Computed values

As2 Cu3 Sr1 (C2/m, #12) by DFT-r2SCAN → mean Bader basin volume (Sr) 18.8 Å³, mean Bader basin volume (Cu) 13.3 Å³, mean Bader basin volume (As) 24.3 Å³
Sn2 Sr5 (C2/c, #15) by DFT-r2SCAN → elastic constant (C11) 42.9 GPa, elastic constant (C12) 15.7 GPa, elastic constant (C13) 11.6 GPa, elastic constant (C22) 30.3 GPa, elastic constant (C23) 18.9 GPa, elastic constant (C33) 29.0 GPa
Ag2 Cl9 Cs3 Hg1 (P-3m1, #164) by r2SCAN+rVV10 → nearest neighbours (Ag–Cl) 2.55 Å, nearest neighbours (Hg–Cl) 2.62 Å, nearest neighbours (Cs–Cl) 3.64 Å
Bi1 Ca1 (P63/mmc, #194) by r2SCAN+rVV10 → shear modulus 18.9 GPa, Young's modulus 48.5 GPa, Poisson ratio 0.29, density 6.04 g/cm³, hydrostatic bulk modulus 37.8 GPa, universal anisotropy index 0.64